O-vacancy defect near the interface between Al<sub>2</sub>O<sub>3</sub> and GaN(0001), a-Al<sub>2</sub>O<sub>3</sub>/GaN(000-1) N-face, interface 2, 1.7 Å into the a-Al<sub>2</sub>O<sub>3</sub>, site bonded to 3 Al
functional: r²SCAN
remark: one site in one model; shallow levels aren't counted; the defect moves or rebonds away from this site; a lower structure may be missing
equilibrium charge state with E<sub>F</sub> = E<sub>VBM</sub> of GaN: 2 e
most stable defect charge when the Fermi energy is at the bottom of the GaN conduction band: 0.00 e